the gas-phase addition MoO2F2 + CH3OH → Mo(OHCH2O)(OH)F2 by ωB97X-D3(BJ) => q_Hirshfeld(Mo) in the product 0.83 e, q_Hirshfeld(C) in the product 0.08 e
gas-phase reaction MoCl5 + cyclo[OSiH2OSiH2OSiH2OSiH2] → Mo(OSiH2OSiH2OSiH2OSiH2Cl)Cl4, second reactant: a molecular model of a siloxane ring of four Si; surface modeled: silica by ωB97X-D3(BJ) => q_Hirshfeld(Mo) in the product 0.75 e, net atomic charge on the product's reaction-site Si from Hirshfeld population analysis 0.39 e
gas-phase reaction Mo(cyclo[CH2CHCHCHCHCHCH])(CO)2 + SiF(OH)(OSiH3)2 → MoH(cyclo[CH2CHCHCHCHCHCH])(OSiF(OSiH3)2)(CO)2, second reactant: a molecular model of a silanol beside a fluoride; surface modeled: silica by ωB97X-D3(BJ) (remark: a species has a lower, rearranged form) => q_Hirshfeld(Mo) in the product 0.43 e